Calculated properties

| Formula | Case | Theory | Remark | Result |
|---|---|---|---|---|
| pristine (111) facet of Cu | ordered monolayer of the carboxylic acid C7H6O2 (R-COOH → RCOO* + ½ H2, R = phenyl), Γ = 5.21 molecules nm⁻², 2/cell | BEEF-vdW on rev-vdW-DF2 geometries | this kind of calculation missed its lab check; such changes were mostly too negative | change in work function on coating -1.52 eV |
| pristine (110) facet of Mo | ordered monolayer of the phosphonic acid C8H19O3P (R-PO(OH)2 → RPO3* + H2, R = octyl), Γ = 4.09 molecules nm⁻², 2/cell | BEEF-vdW on rev-vdW-DF2 geometries | this kind of calculation missed its lab check; such changes were mostly too negative | change in work function on coating -1.12 eV |
| bare W(110) | ordered monolayer of the carboxylic acid C13H10O2 (R-COOH → RCOO* + ½ H2, R = biphenyl-4-yl), 4.72 molecules per nm², 2 per cell | r²SCAN+rVV10 on rev-vdW-DF2 geometries | this kind of calculation missed its lab check; such changes were mostly too negative | change in work function on coating -2.33 eV |
| bare anatase TiO2(101) | ordered monolayer of the carboxylic acid C3H6O2 (R-COOH → RCOO* + H*, R = ethyl, H* on a surface anion), 3.45 molecules per nm², 2 per cell | r²SCAN+rVV10 on rev-vdW-DF2 geometries | this kind of calculation missed its lab check; such changes were mostly too negative | change in work function on coating (the step in the vacuum level, with no band bending) -1.37 eV |